Calculated properties

ULi2Br6 in C2/m, No. 12, (110) face, film 11.3 angstroms in thickness
functional: PBEsol
ionization potential: 5.04 eV

InRhBr6 in C2, sheet, 2 layers
functional: HSE06+D3
ionization potential: 7.59 eV

ThK4O4 in C2/m, No. 12, (010) face, film 7.5 angstroms in thickness
functional: r²SCAN+D3(BJ)
ionization potential: 2.71 eV

SrGeF6 in Fm-3m, No. 225, (001) face, film 12.6 angstroms in thickness
functional: HISS
ionization potential: 11.39 eV

AuAgFr2Cl6 in I4/mmm, No. 139, (100) face, film 10.9 angstroms in thickness
functional: PBEsol
ionization potential: 6.19 eV

MoGaO4F in P4/nmm, No. 129, (100) face, film 13.6 angstroms in thickness
functional: PBEsol
ionization potential: 8.06 eV

GaSF, Cd-on-Ga substitution in a sheet, 1/12 substitution
functional: BLYP
ionization potential: 7.93 eV

AuSrSbSe3 in P2_1/m, No. 11, (010) face, film 6.0 angstroms in thickness
functional: rMS-RPBEl
ionization potential: 4.60 eV